Computed values

compound & space group & case & method & remark & result & observed \\
\hline
PdSnTe2 & R-3m & - & BLYP & - & average volume per atom 28.5 Å³ per atom & - \\
HfCu$_2$MgTe$_4$ & I-42m & -3% biaxial strain in the (001) plane, other dimensions held & HSE06 & - & theoretical VBM–CBM gap 1.70 eV & - \\
Ba3Mg2Cu2P4 & P-3m1 & - & PBEsol & doubtful: the gap is so narrow that the bands may be crossed or inverted & theoretical VBM–CBM gap 0.02 eV & - \\
CrSeTe & P3m1 & - & HSE06 & - & near-Fermi-level density of states (DOS, window half-width ≈ 0.2 eV) 0.335 states/eV per atom; spin polarization near the Fermi level 22.45 %; largest atomic spin magnetic moment 3.087 μB & - \\
Ga$_6$As$_5$Sb & P3m1 & - & PET-MAD-S 1.6 (machine-learned potential) & - & Voigt–Reuss–Hill shear modulus 38.27 GPa; Young's modulus (Voigt–Reuss–Hill average) 94.93 GPa; c$_{11}$ 115.5 GPa; c$_{12}$ 39.53 GPa; c$_{13}$ 25.23 GPa; c$_{33}$ 137.8 GPa & - \\
AlGa$_2$BSb$_4$ & I-42m & - & PBEsol & doubtful & orientationally averaged electronic relative permittivity ε$_r$,∞ 15.75; average lattice thermal conductivity at 300 K 27.17 W/m·K; phonon thermal conductivity κ$_{ph}$ in the plane normal to c at 300 K 28.42 W/m·K; c-axis component of the lattice thermal conductivity tensor at 300 K 24.66 W/m·K; average κ$_L$ at 300 K (isotopically pure) 27.70 W/m·K; static refractive index n(0) averaged over directions 3.968 & - \\
CoNiO$_2$ & R-3m & - & AM05 & - & near-Fermi-level density of states (DOS, window half-width ≈ 0.2 eV) 0.593 states/eV per atom; average Fermi velocity 2.016 10⁵ m/s & - \\
Cs$_2$GeCl$_4$Br$_2$ & I4/mmm & - & LDA & without LO-TO splitting & maximum zone-center phonon frequency (no LO-TO splitting) 290 1/cm & - \\
AgBS$_2$ & I-42d & - & PBEsol & - & average volume per atom 15.7 Å³ per atom & - \\
AuIrTi$_4$ & P4/mmm & - & HSE06 & - & enthalpy of formation -0.61 eV/atom & - \\
α-Bi$_2$SeO$_5$ & - & +1.6% uniaxial strain along [001], other dimensions held & rVV10 & - & theoretical VBM–CBM gap 2.64 eV & - \\
InScN$_2$ & R-3m & - & SCAN & doubtful: it includes the strain energy of another functional's geometry & enthalpy of formation -1.05 eV/atom & - \\
Ga2AlTe3 & C2/m & - & r2SCAN+D3(BJ)+SOC & doubtful: it includes the strain energy of another functional's geometry & enthalpy of formation -0.43 eV/atom & - \\
SnIn$_2$CdO$_6$ & R3 & +1.5% uniaxial strain along [1-100] & r2SCAN & - & frequency of the lowest Γ-point optical mode (negative values denote imaginary frequencies) 104.6 1/cm; orientationally averaged electronic relative permittivity ε$_r$,∞ 4.467; static refractive index n(0) averaged over directions 2.114 & - \\
WMoSi2C4 & P3m1 & -1% uniaxial strain along [0001] & SCAN & - & near-Fermi-level density of states (DOS, window half-width ≈ 0.2 eV) 0.370 states/eV per atom & - \\
Zn$_3$Mg$_2$O$_5$ & R-3m & - & HSE06 & - & theoretical VBM–CBM gap 3.90 eV & Zn0.6Mg0.4O (alloy, wurtzite, P63mc): optical gap = 4.35 eV (film, 298 K, direct-gap plot, excitonic edge, barrier layer, optical transmittance) \\
Cd$_3$MgS$_4$ & P-43m & - & PET-OMat-S (machine-learned potential) & without LO-TO splitting & maximum zone-center phonon frequency (no LO-TO splitting) 315 1/cm & - \\
MgInZr$_2$ & P4/mmm & - & BLYP & - & near-Fermi-level density of states (DOS, window half-width ≈ 0.2 eV) 0.977 states/eV per atom; average Fermi velocity 2.973 10⁵ m/s & - \\
VP$_4$ & C2/c & - & r2SCAN & - & near-Fermi-level density of states (DOS, window half-width ≈ 0.2 eV) 0.452 states/eV per atom & - \\
ScInZnSe3 & Cmcm & +2% biaxial strain in the (010) plane, other dimensions held & PBEsol & - & E$_{strained}$ − E$_{unstrained}$ 5.688 meV per atom; average in-plane stress (tensile positive) 1.867 GPa & - \\
Nb$_4$AsP$_3$ & Cm & - & PBEsol & - & θ$_D$ from elastic constants 523.6 K & - \\
AgMgCsS$_2$ & Cmme & -3% biaxial strain in the (010) plane & r2SCAN & - & E$_{strained}$ − E$_{unstrained}$ 8.478 meV per atom; average in-plane stress (tensile positive) -1.712 GPa & - \\
Al$_2$Ga$_2$NP$_3$ & C2 & - & r2SCAN & - & theoretical minimum direct band gap 1.358 eV & - \\
Hf2Zr2CN3 & Pmm2 & - & rVV10 & - & near-Fermi-level density of states (DOS, window half-width ≈ 0.2 eV) 0.308 states/eV per atom & - \\